Simulation summary

PBEsol gives tetragonal Nb2IrRh (P4/mmm, No. 123) an elastic stiffness constant C33 of 437.7 GPa, an elastic stiffness constant C44 of 130.4 GPa and a Hill-averaged Poisson ratio of 0.327.
LDA predicts that gallium at the titanium position in cubic TiCr2 (Fd-3m, No. 227) (sublattice concentration 1/8) has an average DOS within approximately ±0.4 eV of the Fermi level of 0.809 states/eV per atom.
PBEsol predicts that arsenic at the sulfur position (site 2 of 3) in a sheet of Sn5S6Se4 (sublattice concentration 1/12) has an E_vac − EF of 6.03 eV.
HISS predicts that the (11-20) surface of YCo2Zn (R3m) (4.0 Å film) has a computed band gap of 0.00 eV.
PBEsol gives monoclinic SrMnZrN3 (P21/m, No. 11) a shortest interatomic contact of 1.814 Å.
rVV10 predicts that monoclinic RhClI2 (C2/m, No. 12) has a V/N of 30.2 Å3/atom.
TM gives zirconium at the chromium position in cubic Laves phase TaCr2 (sublattice concentration 1/16) (remark: doubtful: it includes the strain energy of another functional's geometry) a substitution energy of 1.62 eV.
LDA predicts that the (10-10) ReB2-type RuB2 surface (P63/mmc, No. 194) (t_film = 7.5 Å) has an E_vac − EF of 5.26 eV.
PBEsol gives the neutral silicon vacancy in tetragonal Ni3Si (I4/mmm, No. 139) (32-atom supercell, Ni-rich conditions) a formation energy of 1.50 eV.
WC gives cadmium at the aluminum position in tetragonal NbCo3Al2 (P4/mmm, No. 123) (sublattice concentration 1/8) (remark: doubtful: it includes the strain energy of another functional's geometry) a substitution energy of 2.49 eV.
PBEsol+DMFT gives tetragonal RhCo (I41/amd, No. 141) a maximum long-time d-shell magnetic moment in the paramagnetic phase of 0.732 μB, a largest instantaneous d-electron local moment of 1.655 μB and a QP mass enhancement of 1.919.
HSE06 gives SrCuSb (P4/nmm) a computed band gap of 0.00 eV.